DFT results

Crystal, Case, Method, Remark, "Infrared intensity (per cell, field normal to the surface) [km/mol]"
otherwise H-covered Si(111), "band of the Si-H stretch of SiH bonded to three Si (one mode per cell) at the reacting site after the step PH3(g) → PH2* + H* (at two neighbouring top atoms (bare Si and bare Si)), 1.2 nm² cell", rev-vdW-DF2, not checked against measurements; the product may have lower forms, 11
α-cristobalite SiO2(101) surface with 4.9 single silanol groups per nm², "band of the Si-O stretch of O bonded to Hf and Si (mixed with the Hf-O stretch of O bonded to Hf and Si; motion of the slab's own bonds; one mode per cell) at the reacting site before the step O-Hf(C5H5)(NMe2)2* → O-HfH(C5H5)(NMe2)* + MeN=CH2 (earlier: HfCp(NMe2)3 binds at O-H and loses NMe2 as HNMe2), A_cell = 1.6 nm²", GGA-PBEsol, not checked against measurements, 140